DFT results

Formula, Space group, Case, Method, Remark, Result
MAX-phase Cr2GaN, -, "Al_Cr center, 1 of 16 replaced", MACE-MPA-0 (machine-learned potential), -, energy of substitution -0.1 eV
CrPO5, "P4/n, tetragonal", -, r2SCAN+rVV10, -, net spin moment 0.1 μ_B/atom
Ga4AsSb3, P-4m2, "Al substituting for Ga (next to 2 As and 2 Sb), 1 in 16", MS1, -, theoretical HOMO-LUMO gap 0.150 eV
Mg3Zn4O7, C2, "N substituting for O (site 3 of 4), 1 in 14", DFT (PBEsol), -, energy of substitution 5.2 eV
In2BiSbO8, "Immm, orthorhombic", -, HSE06 hybrid DFT, -, theoretical energy band gap 1.3 eV
Y3Ni2Zn, "P4/mmm, tetragonal", -, r2SCAN meta-GGA, -, electronic DOS in a window of about ±0.2 eV centered on the Fermi energy 0.694 states/eV per atom
Mg3V2O8, R-3m, "(0001) surface, 13.7 Å film", TASK, -, E_vac − E_VBM 6.9 eV
Sr2ZnPAs, -, "slab cut parallel to the (100) plane, roughly 14 angstroms thick, using the ordered phase's crystallographic axes, outermost phosphorus atoms replaced by nitrogen", DFT (PBEsol), -, average distance from each atom to its closest neighbor 2.454 Å; vertical distance between the top and bottom atoms 10.81 Å; first-neighbor distance from a substitutional site to the film's host atoms 1.881 Å
TaNb6(100) slab, "I4/mmm, tetragonal", slab thickness = 4.9 Å, SevenNet-0 (machine-learned potential), -, surface energy σ 2.6 J/m²
Ba3SmInS6, R-3c, "Hg substituting for In, 1 in 4", r2SCAN meta-GGA, doubtful: the cell isn't fully relaxed, net spin magnetic moment per cell 19 μB; highest spin magnetic moment among all atomic sites 5.207 μB
Sc5Fe2Cu, Fmmm, "Au substituting for Cu, 1 in 4", DFT (PBEsol), -, energy of substitution -1.6 eV
Y2Pd2Cu3(001) slab, "C2/m, monoclinic", slab thickness = 11.8 Å, r2SCAN meta-GGA, -, surface energy σ 1.4 J/m²
SiSbTe3, "R-3, rhombohedral", "two-dimensional structure, 2-layer stack", vdW-DF2, -, E_vac − E_VBM 4.9 eV
Hf4Ta4Te3Se, "I4mm, tetragonal", -, HSE06+D3(BJ), -, formation energy per atom -0.7 eV per atom
Sc4TiN4, "I4/m, tetragonal", "W_Sc center, 1 of 16 replaced", SevenNet-0 (machine-learned potential), -, energy of substitution 3.4 eV
Hf2Zr2C, "C2/m, monoclinic", -, HSE06 hybrid DFT, -, atomic volume 19 Å3/atom
SrRuFeO6(11-20) slab, "P312, trigonal", slab thickness = 5.0 Å, PBEsol+SOC, -, electron affinity χ 5.4 eV
ZrSn2Se6, "R-3, rhombohedral", "two-dimensional structure, 1-layer-thick film", HSE06+D3, -, average distance from each atom to its closest neighbor 2.702 Å; vertical distance between the top and bottom atoms 3.135 Å; a-axis lattice constant 6.615 Å
Ba2LaTaO6, "C2/m, monoclinic", "As_O center (4-fold site), 1 of 24 replaced", r2SCAN0, doubtful, theoretical largest gap near EF 2.862 eV
CdTiO3, "Pmc2_1, orthorhombic", "vanadium substitutional on titanium, 1 of 8 replaced", DFT (PBEsol), -, net spin magnetic moment per cell 1 μB; highest spin magnetic moment among all atomic sites 0.690 μB
CuAgBiF8, "Cm, monoclinic", -, rev-vdW-DF2, -, theoretical energy band gap 0.0 eV
Fe4CoPt3(100) slab, "I4/mmm, tetragonal", slab thickness = 7.5 Å, DFT (PBEsol), -, surface energy σ 2.6 J/m²
BaPdGe2, "R-3m, rhombohedral", -, DFT (PBEsol), -, frequency of the lowest Γ-point optical mode (negative values denote imaginary frequencies) 89.49 cm⁻¹
BaMg3Ga2, C2/m, -, HSE06 hybrid DFT, doubtful: it includes the strain energy of another functional's geometry, formation energy per atom -0.3 eV per atom
Cs2MgCl4, I4/mmm, "(100) surface, 10.1 Å film", HSE06 hybrid DFT, -, average distance from each atom to its closest neighbor 2.765 Å; film thickness measured between the outermost atomic centers 8.262 Å; shortest interatomic distance 2.414 Å
KNaLi2S2, P4mm, "neutral K-on-Na antisite, 24-atom cell, from the pure elements", DFT (PBEsol), -, defect formation energy -0.2 eV
TaNbMo2As8, "Pm, monoclinic", -, mBEEF, -, theoretical energy band gap 0.0 eV
InGa2Al3As6, "R3, rhombohedral", "Se_As center (site 2 of 4), 1 of 24 replaced", PET-OMAD-S (machine-learned potential), -, energy of substitution -0.6 eV
Ir8Te9S3, P1, -, r2SCAN-L, doubtful: it includes the strain energy of another functional's geometry, formation energy referenced to the Pbcn phases of Ir2S3 and Ir2Te3 84.53 meV per atom
TaCo, "Cmcm, orthorhombic", -, DFT (PBEsol), -, electronic DOS in a window of about ±0.4 eV centered on the Fermi energy 1.116 states/eV per atom
Y2Al(001) slab, "Pnma, orthorhombic", slab thickness = 14.1 Å, PET-OMat-S (machine-learned potential), -, surface energy σ 1.1 J/m²
SrGa2Si2, "P-3m1, trigonal", -, HSE06 hybrid DFT, doubtful: it includes the strain energy of another functional's geometry, formation energy per atom -0.2 eV per atom